Calculations on a W vacancy in a stack of monoclinic HfO2(010) between W(110) electrodes (in the electrode's outer plane at interface 1, at a site bonded to 2 O + 8 W, 9.4×10¹³ per cm²) with GGA-PBEsol (remark: one site in one model; not checked against measurements) yield a formation energy at the electrode's Fermi level (against bcc W) of 1.02 eV.

With scalar-relativistic ωB97M-V, we obtain for a neutral Mg atom interacting with a neutral Rb atom in vacuum (head-on impact, CM-frame energies, lowest electronic state obtained) (remark: not checked against measurements) a classical turning point at 1000 eV of 0.4882 Å and a classical turning point at 3000 eV of 0.3181 Å.

Calculations on a Ti_i center in diamond cubic Si (Fd-3m) (net charge +1, spin state S = 3/2, defect symmetry ~Td) with PBEsol on HSE06 geometries yield a total net spin on silicon atoms of 1.91 electrons and a total net spin on titanium atoms of 1.09 electrons.

Calculations on the reaction MoO2Cl2 → MoOCl2* + O* at a full inhibitor layer of bis(dimethylamino)dimethylsilane (bound by SiMe2(NMe2)2 → SiC6H17N2* + ½ H2; 1.9 per nm²) on clean (0001) surface of ruthenium (supercell area of 1.57 nm²) with rev-vdW-DF2//r2SCAN+rVV10 (remark: not checked against measurements; the inhibitors move aside, over an unknown barrier; the top may be a constrained point on the way into the layer) yield a TS energy relative to separated reactants of -0.65 eV and an increase in TS energy caused by the inhibitor, relative to the uninhibited surface, each at its best site of 1.87 eV.

With HSE06 on r2SCAN+rVV10 geometries, we obtain for the head-to-tail 90° domain wall on the (011) plane in Pca21 HfO2 (a twin that exchanges b and c, by the operation (-a,c,b)) (remark: not checked against measurements) a calculated Eg (of a single domain, on the supercell's k-mesh) of 6.10 eV, a calculated Eg (with the walls, on the supercell's k-mesh) of 5.64 eV, a VBM shift relative to a single domain of 0.11 eV, a conduction band edge relative to a single domain's of -0.35 eV and a size of the potential step across the wall of 0.38 eV.

With HSE, we obtain for In on Zn's site next to a vacancy of Zn in wurtzite ZnO (P63mc) (charge 0, spin 1/2, about C1 symmetry, nucleus: Zn with 4 O at 1.94 to 2.00 Å, 2.0 Å from the atom with the most spin) (remark: the isotropic part lacks core polarization) an a_iso(⁶⁷Zn) of -18.9 MHz and an axial hyperfine parameter b(⁶⁷Zn) (where A∥ = a + 2b) of -1.74 MHz.

Calculations on the gas-phase electron-impact dissociative ionization OsO2F2 + e⁻ → O⁺ + OsOF2 + 2e⁻ with PBE0-D3(BJ)//ωB97X-D3(BJ) (remark: not checked against measurements) yield a thermochemical threshold at 0 K of 18.47 eV.

Calculations on an H atom (of a hydroxyl; nearest O at 0.971 and 2.24 Å; its O has Ga at 1.90 Å (which has 4 O), Ga at 1.97 Å (5 O)) at interstitial H (charge +1; as a hydroxyl; nearest metals Ga at 2.4 Å, Ga at 2.4 Å, Zn at 2.4 Å, Ga at 2.7 Å and Zn at 2.8 Å) in amorphous multicomponent oxide with In, Ga and Zn cations in a mole ratio of 1:2:1 with LAK on r2SCAN geometries (remark: such values missed their lab check, which had only other elements; a learned potential made the glass) yield a C_Q(²H) of 0.278 MHz and an EFG asymmetry parameter η of 0.06.

With HSE, we obtain for P_Ge-O_i in zinc blende SiGe (ordered alloy, lowest-energy configuration for each charge state) (remark: not checked against measurements) a formation energy change ΔE_form at the VBM for defect charge +1 and a -1.5% hydrostatic change in cell volume of 57 meV, a formation energy change ΔE_form at the VBM for defect charge +1 and a +1.5% hydrostatic change in cell volume of -55 meV, a change in defect formation energy at -2% biaxial strain in the (001) plane, most favorable orientation, charge state +1, Fermi level at the VBM of 181 meV, a change in defect formation energy at +2% biaxial strain in the (001) plane, most favorable orientation, charge state +1, Fermi level at the VBM of 62 meV, an E_form(ε = -1%) − E_form(ε = 0), uniaxial σ ∥ [110], q = +1, EF = EV, lowest-energy orientation of 49 meV and an E_form(ε = +1%) − E_form(ε = 0), uniaxial σ ∥ [110], q = +1, EF = EV, lowest-energy orientation of -31 meV.

With PBE0-D3(BJ), we obtain for the gas-phase reaction SiH3(CF3) → SiH2(CF3) + H a reaction enthalpy for bond cleavage at 298 K of 369.7 kJ/mol and a ΔS_rxn at 298 K and 1 bar of 127 J/(mol K).

Calculations on the gas-phase dissociative electron attachment e⁻ + Ir(thd)(CO) → Ir(CO)⁻ + thd (thd: 2,2,6,6-tetramethyl-3,5-heptanedionato) with B2GP-PLYP-D3(BJ)//ωB97X-D3(BJ) (remark: not checked against measurements) yield a thermochemical threshold at 0 K of 2.36 eV.

Calculations on an unsaturated bond on a Ga atom bonded to three N atoms, close to the interface of SiO2 on GaN(1-100) (distance from interface 1 into the GaN: 0.6 Å) with HISS (remark: one site in one model; the same calculation in HSE06 failed its lab check on Si and SiC) yield a Hubbard U of the defect level, U_eff, with q = 0 as the middle charge state of 1.03 eV.

Calculations on the 12 non-hydroxyl O atoms (those within 4 Å of the defect) at interstitial H (charge -1; as a hydroxyl; nearest metals Zn at 2.4 Å, Zn at 2.5 Å, Ga at 2.5 Å, Ga at 2.5 Å and In at 2.8 Å) in amorphous form of InGaZnO4 with r²SCAN (remark: not checked against measurements; a learned potential made the glass; metals trap two of the electrons, and in HSE06 such forms are almost never as stable as charge +1; without the cell's charged background, about 0.2 eV higher per unit of positive charge) yield a mean initial-state O 1s core-level shift (CLS) in binding energy vs. the same atoms without the defect of -0.06 eV.

With ωB97X-D3(BJ), we obtain for gaseous Co(NH2) (name: amidocobalt) a zero-point energy of 0.643 eV.

With r²SCAN, we obtain for an O atom (bonded to 1 Ga and 2 Zn; 3.24 Å from the defect) at an O vacancy (charge +2; the missing O was bonded to 1 In, 2 Ga and 1 Zn; nearest metals Zn at 2.3 Å, In at 2.6 Å, Ga at 2.8 Å, Ga at 2.9 Å and Ga at 3.1 Å) in amorphous multicomponent oxide with In, Ga and Zn cations in a mole ratio of 1:3:6 (remark: such values missed their lab check; a learned potential made the glass) a nuclear quadrupole coupling constant C_Q of ¹⁷O of 4.59 MHz and an EFG asymmetry parameter η of 0.66.

With r²SCAN, we obtain for vacancy-mediated migration of W in NiSi (Pnma) (substitutional on the Ni site, paired with a Ni vacancy, b < a < c setting) (remark: not checked against measurements) an impurity–vacancy binding energy (positive if attractive) of 0.09 eV.